Calculated properties

formula & space group & functional & mean atomic volume [Å³/atom] \\
\hline
tetragonal BaRu$_{2}$SiAs & I4mm & r²SCAN & 20.8 \\